Simulation summary

crystal & symmetry & system & theory & remark & result \\
\hline
Ag & Fm-3m & -1.5% biaxial strain in the (111) plane & EAM (force field) & - & strain energy 5.116 meV/atom; average in-plane stress (tensile positive) -3.329 GPa \\
silicon tetrafluoride & C2/c & +1% isotropic strain within the (001) plane & vdW-DF-C09 & - & strain energy 0.378 meV/atom; average in-plane stress (tensile positive) 0.500 GPa \\
Ta$_7$Ni & Im-3m & (110) plane strained biaxially by +2.25%, remaining dimensions unchanged & EAM (force field) & - & strain energy 19.72 meV/atom; average in-plane stress (tensile positive) 7.741 GPa \\
Fe$_3$Cu$_4$ & R3 & +1.5% isotropic strain within the (10-10) plane & EAM (force field) & - & strain energy 3.045 meV/atom; average in-plane stress (tensile positive) 2.526 GPa \\
SnPb$_2$Si$_{13}$ & P-42m & (001) plane strained biaxially by +2.4%, remaining dimensions unchanged & r2SCAN meta-GGA & - & strain energy 14.12 meV/atom; average in-plane stress (tensile positive) 3.887 GPa \\
FeNi$_5$ & Cmmm & under uniaxial strain of +4.5% in the [001] direction, other dimensions fixed & PET-OMat-S (machine-learned potential) & - & strain energy 17.21 meV/atom; uniaxial stress (+ tensile, − compressive) 10.88 GPa \\
Ta2Nb2VN5 & P-6m2 & +3% biaxial strain in the (0001) plane, other dimensions held & PET-OMAD-S (machine-learned potential) & - & strain energy 38.55 meV/atom; average in-plane stress (tensile positive) 18.79 GPa \\
barium ruthenate & P6$_3$mc & +3% isotropic strain within the (10-10) plane & PET-MAD-S 1.6 (machine-learned potential) & - & strain energy 17.68 meV/atom; average in-plane stress (tensile positive) 6.560 GPa \\
In$_5$GaAs$_3$Sb$_3$ & Pmm2 & +0.75% isotropic strain within the (100) plane & PET-OMat-S (machine-learned potential) & - & strain energy 0.927 meV/atom; average in-plane stress (tensile positive) 0.616 GPa \\
Ge$_2$S$_3$H$_2$ & R-3 & +1.5% isotropic strain within the (0001) plane & r²SCAN+D3(BJ) & - & strain energy 0.368 meV/atom; average in-plane stress (tensile positive) 0.260 GPa \\
Sc$_5$SiTe$_4$ & I4/m & +3% isotropic strain within the (001) plane & PET-OMAD-S (machine-learned potential) & - & strain energy 20.59 meV/atom; average in-plane stress (tensile positive) 4.239 GPa \\
WSi & P2$_1$3 & +1.5% strain applied along the [111] axis & PET-MAD-S 1.6 (machine-learned potential) & - & strain energy 3.247 meV/atom; uniaxial stress (+ tensile, − compressive) 4.869 GPa \\
semseyite (Pb$_9$Sb$_8$S$_{21}$) & - & shear strain of +1.12% between the [100] and [010] directions & r2SCAN meta-GGA & - & strain energy 0.218 meV/atom; shearing stress 0.232 GPa \\
TiTaNiCu$_2$ & P4/nmm & (110) plane strained biaxially by -3.6%, remaining dimensions unchanged & EAM (force field) & doubtful: it relaxed to a cell whose proportions differ from the given one's by over 8% & strain energy 35.28 meV/atom; average in-plane stress (tensile positive) -12.16 GPa \\
Ni$_5$In$_3$ & Cmmm & (010) plane strained biaxially by +1.6%, remaining dimensions unchanged & SevenNet-l3i5 (machine-learned potential) & - & strain energy 6.334 meV/atom; average in-plane stress (tensile positive) 4.228 GPa \\
Mg$_3$CdF$_8$ & Cmmm & (100) plane strained biaxially by +3%, remaining dimensions unchanged & DFT-LDA & - & strain energy 15.81 meV/atom; average in-plane stress (tensile positive) 6.683 GPa \\
Pb$_5$Mg$_2$Se$_2$Te$_5$ & R3m & (0001) plane strained biaxially by +1.5%, remaining dimensions unchanged & SevenNet-0 (machine-learned potential) & - & strain energy 3.697 meV/atom; average in-plane stress (tensile positive) 1.229 GPa \\
Sc$_5$Ge$_3$ & P6$_3$/mcm & +3% isotropic strain within the (0001) plane & r2SCAN meta-GGA & doubtful & strain energy 25.77 meV/atom \\
In$_2$AgAu$_3$Sn$_3$ & P3m1 & shear strain of +6.75% between the [11-20] and [0001] directions & OFR2 & - & strain energy 4.588 meV/atom; shearing stress 1.031 GPa \\
zinc selenide & - & shear strain of +3.6% between the [110] and [001] directions & PET-MAD-S 1.6 (machine-learned potential) & - & strain energy 3.701 meV/atom; shearing stress 1.455 GPa \\
Mg$_4$Rh$_2$PtAu & R-3m & -0.5% isotropic strain within the (0001) plane & PET-OMAD-S (machine-learned potential) & - & strain energy 0.611 meV/atom; average in-plane stress (tensile positive) -1.300 GPa \\
V$_3$Cr$_5$ & P4/mmm & (110) plane strained biaxially by +2%, remaining dimensions unchanged & SevenNet-0 (machine-learned potential) & - & strain energy 12.84 meV/atom; average in-plane stress (tensile positive) 7.664 GPa \\
CaZn7O12 & Im-3 & +1% biaxial strain in the (001) plane & SevenNet-0 (machine-learned potential) & - & strain energy 0.504 meV/atom; average in-plane stress (tensile positive) 0.728 GPa \\
Zr$_2$Co$_3$Ni & R-3m & +0.75% isotropic strain within the (10-10) plane & EAM (force field) & - & strain energy 1.226 meV/atom; average in-plane stress (tensile positive) 1.889 GPa \\